First-principles data

| Crystal | Theory | Remark | Result |
|---|---|---|---|
| a-Hf₀.₉Sr₀.₁O₁.₉/4H-SiC heterojunction | dielectric-dependent PBE0 | a learned potential made the glass | theoretical insulator gap 6.130 eV |
| Cmc21 Si2N2O(110) on F-43m BeS(110) | r2SCAN+rVV10 | - | work of separation 1.59 J/m²; shortest distance across 1.62 Å; interface dipole 0.34 eV |